Simulation summary

amorphous Ga-Zn mixed oxide with a molar Ga-to-Zn ratio of 5:1, Ga atom (bonded to 4 O; 3.27 Å from the defect) at interstitial H (charge -1; as H on metal; nearest metals Zn at 1.7 Å, Ga at 1.7 Å, Ga at 2.6 Å, Ga at 2.6 Å and Ga at 3.3 Å)
functional: r2SCAN meta-GGA
remark: such values missed their lab check; a learned potential made the glass; usually not the lowest form at this charge; the sign means little, as η is near 1
⁷¹Ga quadrupolar coupling constant C_Q: -12.2 MHz
electric field gradient asymmetry parameter: 0.99